Simulation summary

With PBEsol, we obtain for ordered Hf3Zr0.5Ti0.5O (P4/mmm, tetragonal) an elastic constant C33 of 241.3 GPa, an elastic constant C44 of 93.44 GPa, a Voigt-Reuss-Hill Poisson ratio ν_VRH of 0.262, a longitudinal sound velocity vl (polycrystalline) of 4.669 km/s, a speed of sound (shear waves, polycrystal) of 2.653 km/s and an elastic-constant Debye temperature TD of 339.1 K.
Calculations on K2Mg2SbBi (P4mm, tetragonal) with LDA yield an elastic constant C33 of 41.67 GPa, an elastic constant C44 of 11.36 GPa, a Voigt-Reuss-Hill Poisson ratio ν_VRH of 0.253, a longitudinal sound velocity vl (polycrystalline) of 3.413 km/s, a speed of sound (shear waves, polycrystal) of 1.962 km/s and an elastic-constant Debye temperature TD of 207.2 K.